First-principles data

r²SCAN run on GaRh2Mg3 in Fd-3m finished: EFG tensor eigenvalue V_zz for Mg = -2.25 ×10²¹ V/m², asymmetry parameter of the electric field gradient at Mg = 0.31, magnitude of C_Q(Mg) = 10.8 MHz, highest NQR transition frequency for Mg = 3.18 MHz, EFG tensor eigenvalue V_zz for Rh = -4.71 ×10²¹ V/m², asymmetry parameter of the electric field gradient at Rh = 0.00